DFT results

- Zr₄CN₃ (Cmmm): PBEsol density of states within about 0.2 eV of the Fermi energy 0.270 states/eV per atom